DFT results

[r²SCAN+D4] Mg₂Ba₄AsO₅ (C2), close dopant pair (remark: doubtful): net spin moment of the cell = 0.500 μB, largest spin moment on one atom = 0.120 μB
[PBEsol+SOC] plutonium(III) chloride (P6₃/m), Ti substitutional on Pu (Ti(Pu)), sublattice concentration 1/6: net spin moment of the cell = 24.36 μB, largest spin moment on one atom = 4.753 μB, largest orbital moment on one atom, in size = 3.289 μB
[HSE] Ga₃In₂As₃Sb₂(010) (Cm), 4.2 Å thick film: calculated smallest direct gap = 2.094 eV
[DFT-LDA] Cu3Au-type SnNi₃, Ag substitutional on Sn (Ag(Sn)), sublattice concentration 1/8 (remark: doubtful: it includes the strain energy of another functional's geometry): substitution energy = 2.2 eV
[rev-vdW-DF2] Pt₂Sn₂TaSe₁₀ (P3̄m1), neutral Ta-on-Sn antisite (Ta(Sn)), 45-site supercell, all Δμ = 0 relative to the elemental phases (remark: doubtful: it includes the strain energy of another functional's geometry): defect formation energy = -1.2 eV
[MS0] InCuMgTe₃(010) (Cm), 4.4 Å thick film: electron affinity = 3.5 eV
[SCAN] Nb₄Ba₅O₁₅ (P3̄m1) (remark: doubtful: it includes the strain energy of another functional's geometry): energy of formation = -3.3 eV per atom
[PET-OMat-S (machine-learned potential)] AlY₃C (Pm3̄m), Hg substitutional on Al (Hg(Al)), sublattice concentration 1/8: substitution energy = 0.1 eV
[PBEsol+DMFT] Rh₄Fe (I4/mmm) (remark: not the ground state): calculated band gap = 0.0 eV
[r²SCAN] ε-tantalum(III) nitride (P6̄2m), Ni substitutional on Ta (Ni(Ta)) (6-fold site), sublattice concentration 1/18 (remark: doubtful: a label or description may not fit the structure that was computed): mean distance from the doped site to its 6 nearest neighbours = 2.255 Å
[HISS] gallium sesquioxide(100) (Pbcn), 3.7 Å thick film: ionization potential = 8.2 eV
[PET-OMat-S (machine-learned potential)] AgIr₃Sc₄ (R3̄m): elastic constant C44 = 41.70 GPa, Poisson's ratio (Hill average) = 0.350, longitudinal speed of sound in a polycrystal = 4.372 km/s, transverse speed of sound in a polycrystal = 2.101 km/s, elastic Debye temperature = 270.5 K